Calculated properties

formula & symmetry & case & functional & remark & result \\
\hline
YScF6 & Fm-3m, no. 225 & - & GGA-PBEsol & doubtful & electron band mass 1.94 m_e \\
Ca2Au2Pb & P4/mbm & (100) surface, 7.9 Å film & revPBE & doubtful: it includes the strain energy of another functional's geometry & surface energy per unit area 0.63 J m⁻² \\
SnHfSi2O8 & Imm2, no. 44 & - & SevenNet-l3i5 (machine-learned potential) & - & volume 10.4 Å3/atom \\
PtNi3Al4 (110) surface & P4/mmm, no. 123 & 10.2 Å film & LDA & - & D(E) averaged from about 0.2 eV below to about 0.2 eV above EF 0.421 states/eV per atom \\